r²SCAN+rVV10 predicts that MgB2 (0001) [P6/mmm]/InGaN2 (100) [Pmc21] [wurtzite (11-20)] (remark: this method failed a lab check: work of separation) has a work of separation of 3.02 J/m². r²SCAN predicts that an a-Hf0.8Mg0.2O1.1N0.47/GaN stack (remark: a learned potential made the glass) has an insulator density of 8.526 g/cm³ and an insulator's optical permittivity of 4.753. r²SCAN+rVV10 with HSE06 band edges gives an InSb (110) [F-43m]/AlInAs2 (112) [P-4m2] [zincblende (110)] stack a valence offset (film less substrate) of 0.42 eV and a conduction offset (film less substrate) of -0.89 eV. r²SCAN gives a Tc/a-HfO2 gate stack (remark: a learned potential made the glass) a work function of the parted electrode of 4.229 eV and a unrelaxed work of separation of 2.627 J/m². r²SCAN+rVV10 gives Cr (110) on MgF2 (100) a spacing of 1.91 Å. dielectric-dependent PBE0 gives an a-Mg2Y2O5/4H-SiC stack (remark: a learned potential made the glass) a calculated insulator gap of 5.671 eV. r²SCAN with HSE06 band edges gives the TiNi–GaN (10-10) interface (remark: this method failed its lab check) an electron barrier of 0.48 eV and a hole barrier of 2.67 eV. HSE06+SOC predicts that Zn0.9375Cd0.0625S0.5625Te0.4375/Zn0.5625Cd0.4375S on a (001) GaAs substrate has an electron barrier from the first layer into the second of -0.549 eV, a hole barrier from the first layer into the second of 1.069 eV, a calculated first layer's gap of 2.077 eV and a calculated second layer's gap of 2.596 eV. r²SCAN+rVV10 with HSE06 band edges predicts that a SrZn2As2 (10-11) [P-3m1]/Sr4P2O (110) [I4/mmm] stack has a valence offset (film less substrate) of 0.47 eV and a conduction offset (film less substrate) of -0.35 eV. r²SCAN+rVV10 with HSE06 band edges gives a GaP (110) [F-43m]/CuCl (110) [F-43m] stack (remark: not checked against measurements) a valence offset (film less substrate) of 0.24 eV and a conduction offset (film less substrate) of 0.09 eV. r²SCAN+rVV10 gives BaMgF4 (010) [Cmc21]/MgSiAs2 (101) [I-42d] a work of separation of 0.60 J/m², a shortest distance across of 1.96 Å and an interface dipole of -0.39 eV. r²SCAN+rVV10 with HSE06 band edges predicts that Cmcm VB(010) on F-43m ScPdSb(110) (remark: this method failed a lab check: a barrier's change between two metals on one substrate) has an electron barrier of 0.48 eV and a hole barrier of -0.08 eV. r²SCAN predicts that LuTi on amorphous Al2O3 (remark: a learned potential made the glass) has a work function of the parted electrode of 3.007 eV and a unrelaxed work of separation of 3.943 J/m². r²SCAN gives Ni2Si on AlAs(110) an interface energy of 1.52 J/m². HSE06 gives NiGe(101)/Ge(111) interface with B substituted for Ge (1.79 × 10¹⁴ atoms per square centimeter) (remark: an idealized interface; the same calculation in r2SCAN failed its lab check) an energy relative to the main interface site (in place of Ge, in the interior of Ge) of 0.56 eV, an energy relative to the main interface site (in place of Ge, in the third atomic layer of Ge) of 0.26 eV, an energy relative to the main interface site (in place of Ge, in the first atomic layer of Ge) of 0.00 eV and an energy relative to the main interface site (in place of Ge, in the interior of NiGe) of 0.81 eV. r²SCAN predicts that the HfPt3–GaAs (110) interface has an interface energy of 1.13 J/m².